Calculated properties

| Crystal | Symmetry | Case | Theory | Largest lasting moment of a d shell in the paramagnet [μB] | Largest instantaneous moment of a d shell [μB] |
|---|---|---|---|---|---|
| MnFe₂PtNi₂ | Pm | Li_Ni defect (next to 6 Fe, 2 Mn, 3 Ni and 1 Pt), 25% Li | PBEsol+DMFT | 3.490 | 3.659 |
| Fe₇B₃ | P6₃mc | C_B defect, 1 in 12 | PBEsol+DMFT | 0.894 | 1.950 |
| HfFe₂Ge | Fm3̄m | - | PBEsol+DMFT | 0.072 | 1.608 |
| FeNi₄Pt₄ | I4/mmm | - | PBEsol+DMFT | 2.745 | 2.928 |